Computed values

In2GaAlS6 [C2/c] by DFT (r2SCAN) → bulk modulus (K) 33.2 GPa
Ca3 Sr2 [Fdd2, no. 43] by DFT (r2SCAN) → bulk modulus (K) 14.3 GPa